Calculated properties

crystal; case; method; remark; QTAIM charge of the reacting Ru atom at the transition state [e]; QTAIM charge of the reacting C atom at the transition state [e]; QTAIM charge of the reacting H atom at the transition state [e]
bare (0001) face of ruthenium; "reaction Ru(EtCp)(dmpd) → C14H19Ru* + H* (by C-H scission; Ru(EtCp)(dmpd) = (2,4-dimethylpentadienyl)(ethylcyclopentadienyl)ruthenium) at a full inhibitor layer of butylphosphonic acid (bound by BuPO3H2 → PC4H10O3* + ½ H2; 5.7 per nm²), less one molecule per cell,, in-plane cell area 1.57 nm²"; r2SCAN+rVV10; "an unconfirmed saddle; the reference layer relaxed to a lower form"; 0.07; -0.09; -0.07